Calculated properties

According to PBE0-D3(BJ)//ωB97X-D3(BJ), gaseous Ni(Me-amd)2⁺ (doublet, cation of: bis(N,N'-dimethylacetamidinato)nickel) has a quartet-state electronic energy with respect to the doublet state of 0.67 eV.
At the HSE06 level, oxygen interstitial close to the amorphous HfO<sub>2</sub>/amorphous Al<sub>2</sub>O<sub>3</sub> interface (d = 3.1 Å from interface 1 (a-HfO<sub>2</sub> side), Hf_2O_1 neighbour shell at q = +2, Hf_3 at q = -2, E<sub>F</sub> = E<sub>V</sub> of a-HfO<sub>2</sub>, O<sub>2</sub> molecule reservoir) (remark: one site in one model; includes a wider rearrangement of the stack; not checked against measurements) shows an E^f (q = -2) of 3.71 eV.
At the PBE0-D3(BJ)/SMD//B3LYP-D4 level, the aqueous oxidation of the Si-Sb bond of SiH2(OH)-SbH2 (a cluster model of antimony-doped silicon) by H2O2 with HCl (3 extra explicit H2O, preassociated etchant at 1 mol/L, multistep oxidation) (remark: this method missed its lab check; the change with temperature is unreliable) shows a log10 of the Eyring rate constant per bond (s⁻¹) at 80 °C and 1 M preassociated etchant of -0.2.
According to PBEsol, the band of the skeletal bend at O bonded to C and Hf (mixed with the skeletal bend at Hf bonded to two Cl and four O; one mode per cell) at the reacting site after the step O-HfCl3* + HCOOH → O-HfCl2(O2CH)* + HCl (earlier: HfCl4 binds at O-H and loses Cl as HCl) on α-cristobalite SiO<sub>2</sub>(101) with a single-silanol density of 4.9 nm⁻² (cell area 1.6 nm²) (remark: such values missed their lab check in r2SCAN+rVV10; another conformer than in r2SCAN+rVV10; the product may have lower forms) has an ω<sub>harm</sub> of 813 cm^-1.
According to HSE06, a beryllium-on-gallium substitution in cubic gallium antimonide (global-minimum configuration found for each charge state) (remark: not checked against measurements) has a one third of the trace of the isotropic elastic dipole tensor, Tr(P)/3, in the -1 charge state with the Fermi energy at the valence-band edge (positive if the defect expands the lattice) of -5.6 eV.
At the RPBE//r2SCAN+rVV10 level, the removal of one surface atom as H2O(g) on aminated monoclinic HfO<sub>2</sub>(001) (3.8 bridging NH<sub>2</sub>/nm², 3.8 bridging OH/nm²) after adsorption of 3.8 HF/nm² (1.05 nm² surface cell) (remark: not checked against measurements; a rebuilt layer, which a real surface needn't reach; an upper bound; the starting surface has a lower form) shows a ΔE<sub>rem</sub> (minimum over sites found, any ligands supplied by the surface) of 1.27 eV.
According to rev-vdW-DF2, the reaction Ni(CO)* → Ni* + CO* on Ni/Si-terminated NiSi(010) (axes b < a < c) (remark: this method puts whole depositions too far uphill) has a reaction energy at infinite separation of the adsorbed species of 0.46 eV.
According to r2SCAN ΔSCF on r2SCAN+rVV10 geometries, a C atom (in CO; bonded to O, and to W of the surface) of the adsorbed product of the step W(CO)5* → W(CO)4* + CO* (earlier: W(CO)6 dissociates at its bond to CO) on pristine tungsten (110) substrate (adsorption density 0.88 nm⁻²) (remark: its lab check passed, but had no case like this; the product may have lower forms) has a C 1s binding energy (referenced to the Fermi level, calibrated to one measured line) of 285.29 eV.
According to PBE0-D3(BJ)//ωB97X-D3(BJ), the product complex of the gas-phase ligand exchange Hf(N(CH3)2)4 + Al(CH3)3 → Hf(N(CH3)2)3(CH3) + Al(N(CH3)2)(CH3)2 (total electron spin 0) (remark: not checked against measurements) has a relative enthalpy ΔH at 298 K (isolated reactants taken as zero) of -155.7 kJ mol⁻¹.
At the PBEsol on r2SCAN geometries level, interstitial Mg in amorphous TaB<sub>2</sub> (seeded in the largest open-volume sites and relaxed, site-averaged) (remark: not checked against measurements; a learned potential made the glass) shows an incorporation energy with respect to bulk Mg of 1.15 eV.
According to ωB97M-V on a saddle from the learned potential OrbMol-v2, the gas-phase reaction Ti(N(CH3)2)4 + SiH3NHSiH3 → Ti(N(SiH3)2)(N(CH3)2)3 + HN(CH3)2 (second reactant: a molecular model of an imide bridge; surface modeled: silicon nitride) (remark: not checked against measurements; DFT didn't confirm this saddle) has a saddle-point electronic energy relative to the reactant asymptote on the singlet PES (step 1 of 2) of 20.3 kJ mol⁻¹.
According to RPBE, titanium aluminide in P4/mmm, tetragonal (L1₀, uniaxial strain perpendicular to (001), in-plane lattice clamped) (remark: past the first instability in r2SCAN) has a true stress at 24% elongation of 23.0 GPa, a true stress at 27% elongation of 24.1 GPa, a true stress at 30% elongation of 24.7 GPa, a true stress at 33% elongation of 25.0 GPa, a true stress at 36% elongation of 25.0 GPa and a true stress at 39% elongation of 24.7 GPa.
At the B2GP-PLYP-D3(BJ)//ωB97X-D3(BJ) level, gaseous InH3(AsH3) (name: (arsine)trihydridoindium) (remark: not checked against measurements) shows an adiabatic electron affinity including structural rearrangement of the anion of 0.44 eV and a VDE of the rearranged anion of 2.33 eV.
At the r²SCAN level, C on Si's site next to Te on Si's site in diamond cubic Si in Fd-3m (net spin 1 μB at charge +1 and 0 μB at charge 0) (remark: this method missed its lab check) shows an E(+/0) - E<sub>VBM</sub> of 0.28 eV and an E<sub>CBM</sub> - E(+/0) of 0.49 eV.
At the r2SCAN+rVV10 level, an orthorhombic (Pca2_1) Hf<sub>0.5</sub>Zr<sub>0.5</sub>O<sub>2</sub>(001) ferroelectric capacitor with W(110) electrodes at zero bias (8 cation planes thick, ordered alloy, bcc W strained to fit the film, abrupt single-domain model, polarization counted from cubic fluorite, with V in place of all the outermost cations and 1/2 O added for each outermost cation at its top interface, polarized away from the top interface, planes counted from the interface that the polarization points away from) (remark: not checked against measurements) shows a layer-projected DOS at the Fermi energy, cation layer 7 of 0.0084 per eV per cation and a layer-projected DOS at the Fermi energy, cation layer 8 of 0.21 per eV per cation.
At the BEEF-vdW on rev-vdW-DF2 geometries level, an ordered monolayer of the sulfonic acid C6H6O3S (R-SO3H → RSO3* + ½ H2, R = phenyl) on bare RuAl(110) surface (remark: not checked against measurements; r2SCAN+rVV10's magnetism here may be an artefact; a small difference, which magnifies errors; at one density or more, a ring has leant over, and binds through its carbons) shows a reaction energy per additional molecule as coverage goes from 3.19 to 3.99 nm⁻² (negative if favourable) of -3.2 eV.